First-principles data

NbRuAl₂ [P4/mmm, no. 123] was studied in WC, where its density of states within about 0.2 eV of the Fermi level equals 0.589 states/eV per atom and its mean Fermi velocity equals 3.992 10⁵ m/s.
Within r2SCAN meta-GGA, RbCdBiI₆ [P312, no. 149] (at 3 GPa) is found to have a theoretical smallest direct gap of 2.948 eV.
ordered HgSn₀.₅Ge₀.₅P₂ [I4̄, no. 82] was studied in DFT (PBEsol), where its bulk modulus equals 70 GPa.
Within DFT-LDA, Ga₂BAlN₃As [Pm, no. 6] (remark: doubtful: the gap is so narrow that the bands may be inverted) is found to have a mean electron mass of 0.23 m_e.